First-principles data

At the r2SCAN+rVV10 level, MgSO3·5H2O (space group No. 2) shows a crystallographic density Dx of 1.91 g cm⁻³, a signed distance to the hull of all other phases (positive above) of 34 meV per atom and an atomisation energy per atom of 3.87 eV/atom.

At the r2SCAN+rVV10 level, O1 Te1 Zn2 (space group No. 33) shows a crystallographic density Dx of 6.24 g cm⁻³, a signed distance to the hull of all other phases (positive above) of 143 meV per atom and an atomisation energy per atom of 3.14 eV/atom.

According to r2SCAN meta-GGA, Ca6 Li1 N6 Ni5 (space group No. 10) has a crystallographic density Dx of 3.89 g cm⁻³, a signed distance to the hull of all other phases (positive above) of -10 meV per atom and an atomisation energy per atom of 4.45 eV/atom.

According to r2SCAN+rVV10, NbSe3 (space group P21/m) (no spin) has a crystallographic density Dx of 6.28 g cm⁻³, an atomisation energy per atom of 4.50 eV/atom and a N(EF) of 0.215 per eV per atom. Measurements on NbSe3 (monoclinic, Pm) find a density of 6.406 g/cm³.

According to r2SCAN meta-GGA, BaNi3Se4 (space group I-42m) has a crystallographic density Dx of 5.83 g cm⁻³, a signed distance to the hull of all other phases (positive above) of 192 meV per atom, an atomisation energy per atom of 3.93 eV/atom and a N(EF) of 0.67 per eV per atom.

At the r2SCAN meta-GGA level, Al2 Ca1 Hf1 O6 (space group No. 60) shows a crystallographic density Dx of 4.92 g cm⁻³, a signed distance to the hull of all other phases (positive above) of 39 meV per atom and an atomisation energy per atom of 6.72 eV/atom.

At the r2SCAN+rVV10 level, InSiPS2 (space group P2) shows a crystallographic density Dx of 3.46 g cm⁻³, a signed distance to the hull of all other phases (positive above) of 98 meV per atom and an atomisation energy per atom of 3.93 eV/atom.

According to r2SCAN meta-GGA, Zn2TiMoN4 (space group P63/mmc) has a crystallographic density Dx of 6.45 g cm⁻³, a signed distance to the hull of all other phases (positive above) of 202 meV per atom, an atomisation energy per atom of 4.63 eV/atom and a N(EF) of 0.08 per eV per atom.

According to r2SCAN meta-GGA, LiMnOs3 (space group P212121) has a crystallographic density Dx of 14.81 g cm⁻³, a signed distance to the hull of all other phases (positive above) of 181 meV per atom, an atomisation energy per atom of 5.70 eV/atom and a N(EF) of 0.54 per eV per atom.

According to r2SCAN+rVV10, Se5 Ti2 (space group No. 164) has a crystallographic density Dx of 5.20 g cm⁻³, a signed distance to the hull of all other phases (positive above) of 33 meV per atom, an atomisation energy per atom of 4.42 eV/atom and a N(EF) of 0.20 per eV per atom.

According to r2SCAN+rVV10, F8 Ta1 Y1 (space group No. 4) has a crystallographic density Dx of 4.24 g cm⁻³, a signed distance to the hull of all other phases (positive above) of 39 meV per atom and an atomisation energy per atom of 5.85 eV/atom.

According to r2SCAN meta-GGA, B1 Sr2 (space group No. 12) has a crystallographic density Dx of 2.71 g cm⁻³, an atomisation energy per atom of 3.38 eV/atom and a N(EF) of 0.46 per eV per atom.